Crystal	Space group	Method	Density of states N(E) averaged over approximately EF ± 0.4 eV [states/eV per atom]
CuO	Fm-3m	PW91	0.726
AgCuAs2Se2	Pmn21	PBE	0.156